Computed values

r2SCAN meta-GGA gives the Ru2Y2Si2C(20-1) surface (C2/m, #12) (top layer YSi, then Ru) a γ_surf of 1.33 J/m^2.

r2SCAN meta-GGA gives the neutral La vacancy in Pd4La3Ge4 (Immm, #71) (4j site at (0.5, 0, 0.35), La-rich conditions) an E_f of 4.27 eV.